DFT results

| Formula | Case | Method | Remark | Result |
|---|---|---|---|---|
| initially unpassivated nickel (111) surface with sulfur adsorbed to an areal density of 6.4 atoms/nm² | periodic surface cell, 0.62 nm² in area | r²SCAN+rVV10 | its electronic state is in doubt | mean QTAIM charge of added sulfur bonded to 3 neighbouring Ni in an fcc hollow -0.47 e; mean S–Ni bond distance for S adsorbed in an fcc hollow and coordinated to 3 Ni 2.142 Å |
| hydroxylated monoclinic-phase HfO2(-111) with 2.3 terminal OH/nm² and 2.3 bridging OH/nm², after adsorbing 4.6 HF/nm² | periodic surface cell, 1.31 nm² in area | r²SCAN+rVV10 | a rebuilt layer, which a real surface needn't reach | average Bader charge on added H atoms coordinated to 1 O 0.64 e; mean H-O bond distance for added H coordinated to 1 O 0.979 Å |
| hydroxylated wurtzite ZnO(0001), with 5.6 bridging OH per nm², after adsorbing 7.4 HCl per nm² | 1.08 nm² cell | r²SCAN+rVV10 | a rebuilt layer, which a real surface needn't reach; the polar slab has an unscreened field | average Bader charge on added Cl atoms coordinated to 2 Zn -0.64 e; mean Cl-Zn bond distance for added Cl coordinated to 2 Zn 2.361 Å |
| initially bare anatase TiO2(101) surface at an adsorbed HCl coverage of 7.8 nm⁻² | periodic surface cell, 1.16 nm² in area | r²SCAN+rVV10 | - | average Bader charge on added H atoms coordinated to 1 O 0.64 e; mean H-O bond distance for added H coordinated to 1 O 0.972 Å |
| a rearranged form of amorphous SiO2 with F, after adsorbing 0.7 HF per nm² | 1.45 nm² cell | r²SCAN+rVV10 | a rebuilt layer, which a real surface needn't reach; one patch of a glass that a learned potential made | average Bader charge on added H atoms coordinated to 1 O 0.63 e; mean H-O bond distance for added H coordinated to 1 O 0.960 Å |
| initially unpassivated copper (111) surface with nitrogen adsorbed to an areal density of 18.2 atoms/nm² | periodic surface cell, 0.66 nm² in area | r²SCAN+rVV10 | a rebuilt layer, which a real surface needn't reach | average Bader charge of added N bonded to 5 Cu, at least one of which lies more than 0.6 Å above it -1.24 e; average bond distance r(N–Cu) for added N located more than 0.6 Å below the topmost of its 5 bonded Cu 1.914 Å |
| hydroxyl-terminated monoclinic ZrO2(-111) with 4.5 bridging OH/nm², loaded with 1.5 HCl/nm² | periodic surface cell, 1.33 nm² in area | r²SCAN+rVV10 | a rebuilt layer, which a real surface needn't reach | average Bader charge on added H atoms coordinated to 1 O 0.64 e; mean H-O bond distance for added H coordinated to 1 O 0.991 Å |
| clean (100) surface of cubic TaN after uptake of 15.6 F atoms/nm² | periodic surface cell, 0.77 nm² in area | r²SCAN+rVV10 | a rebuilt layer, which a real surface needn't reach; r2SCAN+rVV10's magnetism here may be an artefact; the slab may be too thin; the starting surface has a lower form | average Bader charge of added F bonded to 2 Ta, at least one of which lies more than 0.6 Å above it -0.77 e; average bond distance r(F–Ta) for added F located more than 0.6 Å below the topmost of its 2 bonded Ta 2.085 Å |